Simulation summary

Crystal & System & Method & Remark & Result \\
\hline
amorphous HfO$_2$ layer contacted on both sides by Pt(111) & Pt atom (bonded to 9 Pt at 2.72 to 2.85 Å; in the electrode's outer plane) in a stack & PBEsol ΔSCF on r2SCAN geometries & atoms' shifts narrowly missed their lab check; one small model of the interface; the stack has a lower, rebuilt form & core-level Pt 4f binding-energy shift (relative to the mean line inside the electrode) -0.23 eV; initial-state part of the Pt 4f shift (relative to the mean line inside the electrode) -0.32 eV; final-state (screening) part of the Pt 4f shift (relative to the mean line inside the electrode) 0.09 eV \\
amorphous Al$_2$O$_3$ layer contacted on both sides by Pt(111) & Pt atom (bonded to 9 Pt at 2.70 to 2.92 Å; in the electrode's outer plane) in a stack & LAK ΔSCF on r2SCAN geometries & atoms' shifts narrowly missed their lab check; one small model of the interface & core-level Pt 4f binding-energy shift (relative to the mean line inside the electrode) -0.41 eV \\